We ran r2SCAN on GaCoSc2 in No. 123 and found that its enthalpy of formation is -0.55 eV atom⁻¹.
We ran SevenNet-0 (machine-learned potential) on In3Al4As4Bi3 in No. 160 and found that its enthalpy of formation is -0.15 eV atom⁻¹.
We ran r2SCAN on Zr4TiMoN6 in Amm2 and found that its enthalpy of formation is -1.63 eV atom⁻¹.
When Hf3Ti2C2N3 in R3m is calculated with PBEsol, the enthalpy of formation is -1.53 eV atom⁻¹.
We ran vdW-DF2 on CuSbSn in No. 166 (remark: doubtful: it includes the strain energy of another functional's geometry) and found that its enthalpy of formation is 0.38 eV atom⁻¹.
We ran vdW-DF-cx on Mn4HfSc5 in No. 123 (remark: doubtful: it includes the strain energy of another functional's geometry) and found that its enthalpy of formation is 0.23 eV atom⁻¹.
When Hg4GeSTe4 in I4mm is calculated with SevenNet-0 (machine-learned potential), the enthalpy of formation is -0.10 eV atom⁻¹.
We ran r2SCAN on ZnMn in No. 123 and found that its enthalpy of formation is -0.10 eV atom⁻¹.
We ran HSE06 on CuScS2 in No. 166 and found that its enthalpy of formation is -1.44 eV atom⁻¹.
When ordered ScTe0.5Se0.5 in No. 123 is calculated with rSCAN, the enthalpy of formation is -1.47 eV atom⁻¹.
We ran PET-OMat-S (machine-learned potential) on InCo2Lu in No. 51 and found that its enthalpy of formation is -0.25 eV atom⁻¹.
We ran WC on HfPo in P63/mmc and found that its enthalpy of formation is 0.04 eV atom⁻¹.
When Hg2CdTe3 in I4/mmm is calculated with r2SCAN, the enthalpy of formation is -0.17 eV atom⁻¹.
We ran optPBE-vdW on Ni7PdGe4 in No. 164 (remark: doubtful: it includes the strain energy of another functional's geometry) and found that its enthalpy of formation is -0.23 eV atom⁻¹.
When Ru4Ba2As3P in No. 38 is calculated with LAK (remark: doubtful: it includes the strain energy of another functional's geometry), the enthalpy of formation is -0.86 eV atom⁻¹.
When Cu7Co3 in No. 8 is calculated with SevenNet-l3i5 (machine-learned potential), the enthalpy of formation is 0.04 eV atom⁻¹.